Ru4Ga3Sn in #123 by r²SCAN → mean Bader basin volume (Ru) 16.6 Å³, mean Bader basin volume (Ga) 11.2 Å³, mean Bader basin volume (Sn) 14.0 Å³
Ba3PaZr2O9 in #164 by r²SCAN → mean Bader basin volume (Ba) 23.7 Å³, mean Bader basin volume (Pa) 16.4 Å³, mean Bader basin volume (Zr) 9.9 Å³, mean Bader basin volume (O) 14.5 Å³
CaScHfPt2 in #119 by r²SCAN → mean Bader basin volume (Ca) 15.1 Å³, mean Bader basin volume (Sc) 11.6 Å³, mean Bader basin volume (Hf) 16.9 Å³, mean Bader basin volume (Pt) 34.5 Å³
La3Pt7Ga4 in #12 by r²SCAN → mean Bader basin volume (La) 19.7 Å³, mean Bader basin volume (Pt) 22.3 Å³, mean Bader basin volume (Ga) 13.8 Å³
V4Ru5Zn in P4/mmm by r²SCAN → mean Bader basin volume (V) 9.1 Å³, mean Bader basin volume (Ru) 17.2 Å³, mean Bader basin volume (Zn) 11.3 Å³
YCu2Te3 in C2/m by r2SCAN+rVV10 → mean Bader basin volume (Y) 15.8 Å³, mean Bader basin volume (Cu) 15.5 Å³, mean Bader basin volume (Te) 38.0 Å³
PdBe12 in #139 by r²SCAN → mean Bader basin volume (Pd) 19.4 Å³, mean Bader basin volume (Be) 3.5 Å³
Tl3TaSeS3 in R3m by r2SCAN+rVV10 → mean Bader basin volume (Tl) 29.7 Å³, mean Bader basin volume (Ta) 14.8 Å³, mean Bader basin volume (Se) 33.5 Å³, mean Bader basin volume (S) 30.6 Å³
Sr4CrMoO8 in C2/m by r2SCAN+U → mean Bader basin volume (Sr) 16.3 Å³, mean Bader basin volume (Cr) 7.4 Å³, mean Bader basin volume (Mo) 9.0 Å³, mean Bader basin volume (O) 13.7 Å³
RbTl2AgBr4 in Cmcm by r2SCAN+rVV10 → mean Bader basin volume (Rb) 29.8 Å³, mean Bader basin volume (Tl) 31.9 Å³, mean Bader basin volume (Ag) 23.8 Å³, mean Bader basin volume (Br) 40.2 Å³
NbIrGe in Pnma by r²SCAN → mean Bader basin volume (Nb) 13.9 Å³, mean Bader basin volume (Ir) 19.1 Å³, mean Bader basin volume (Ge) 13.7 Å³
K2TlInI4 in #10 by r2SCAN+rVV10 → mean Bader basin volume (K) 22.8 Å³, mean Bader basin volume (Tl) 34.1 Å³, mean Bader basin volume (In) 33.2 Å³, mean Bader basin volume (I) 56.8 Å³
NaBiSnCl6 in #163 by r2SCAN+rVV10 → mean Bader basin volume (Na) 8.9 Å³, mean Bader basin volume (Bi) 20.3 Å³, mean Bader basin volume (Sn) 22.4 Å³, mean Bader basin volume (Cl) 33.4 Å³
EuZnAsF in P4/nmm by r²SCAN → mean Bader basin volume (Eu) 18.8 Å³, mean Bader basin volume (Zn) 14.1 Å³, mean Bader basin volume (As) 28.2 Å³, mean Bader basin volume (F) 13.2 Å³
AgIO3 in #61 by r2SCAN+rVV10 → mean Bader basin volume (Ag) 17.8 Å³, mean Bader basin volume (I) 16.6 Å³, mean Bader basin volume (O) 13.6 Å³
Mn5(PO4)2(P2O7)2 in #14 by r2SCAN+U → mean Bader basin volume (Mn) 8.7 Å³, mean Bader basin volume (P) 2.8 Å³, mean Bader basin volume (O) 15.7 Å³
Co2N in #162 by r²SCAN → mean Bader basin volume (Co) 9.6 Å³, mean Bader basin volume (N) 7.8 Å³
Mg2ZnF6 in #58 by r²SCAN → mean Bader basin volume (Mg) 4.6 Å³, mean Bader basin volume (Zn) 8.6 Å³, mean Bader basin volume (F) 14.3 Å³
KTl3(SeO3)2 in C2/m by r²SCAN → mean Bader basin volume (K) 19.3 Å³, mean Bader basin volume (Tl) 28.5 Å³, mean Bader basin volume (Se) 17.6 Å³, mean Bader basin volume (O) 16.3 Å³
TlPHS3 in #12 by r²SCAN → mean Bader basin volume (Tl) 31.6 Å³, mean Bader basin volume (P) 10.8 Å³, mean Bader basin volume (H) 3.8 Å³, mean Bader basin volume (S) 29.3 Å³
NbV2O7 in #205 by r2SCAN+U → mean Bader basin volume (Nb) 9.2 Å³, mean Bader basin volume (V) 8.1 Å³, mean Bader basin volume (O) 18.2 Å³
NbNi2Pt6 in C2/m by r²SCAN → mean Bader basin volume (Nb) 11.2 Å³, mean Bader basin volume (Ni) 10.6 Å³, mean Bader basin volume (Pt) 16.4 Å³
La3Ga5TaO14 in #150 by r²SCAN → mean Bader basin volume (La) 19.0 Å³, mean Bader basin volume (Ga) 8.6 Å³, mean Bader basin volume (Ta) 9.8 Å³, mean Bader basin volume (O) 14.1 Å³
Y5MgS6 in #12 by r²SCAN → mean Bader basin volume (Y) 15.4 Å³, mean Bader basin volume (Mg) 5.7 Å³, mean Bader basin volume (S) 27.5 Å³